Simulation summary

| formula | system | theory | remark | result |
|---|---|---|---|---|
| bare cubic TaN(100), distorted | surface Ta atom (bonded to 5 N, and to O of the adsorbate; 0.6 Å below the adsorbate-free surface's top heavy atom) beside intact adsorbed iPrOH, coverage 0.65 per nm² | PBEsol ΔSCF on r2SCAN+rVV10 geometries | its lab check passed, but had no case like this; the thin slab distorts; the surface is metastable, as it has a lower form; the slab is probably too thin, so it may be 0.4 eV off | Ta 4f7/2 core-level shift with respect to the substrate line -0.12 eV |
| Ru(0001), with a full layer of H in fcc hollows | Ta atom (in C10H31N5Ta, which has no bond to the surface; bonded to 5 N) of reacted Ta(NMe2)5 (turned into C10H31N5Ta (with H from the slab, with no bond to the surface)), coverage 0.99 per nm² | RPBE ΔSCF on r2SCAN+rVV10 geometries | not checked against measurements; other products may be lower; the hole is probably overscreened in this small cell; a charge-transfer final state, so the main line may lie higher; less sure for a transition metal in a compound | core-level Ta 4f7/2 binding-energy shift (relative to Ta bonded to 5 N in gaseous Ta(NMe2)5, after adding the adsorbate-free surface's work function) 0.64 eV |
| amorphous SiO2 with 4.1 OH per nm² | Ta atom (bonded to 5 Cl, and to O of the surface) of intact adsorbed TaCl5, coverage 0.69 per nm² | PBEsol ΔSCF on r2SCAN+rVV10 geometries | not checked against measurements; one small patch, and a learned potential made the glass; the surface is metastable, as it has a lower form; less sure for a transition metal in a compound | ΔE_B(Ta 4f7/2) relative to Ta bound to 5 Cl in TaCl₅(g) -1.04 eV |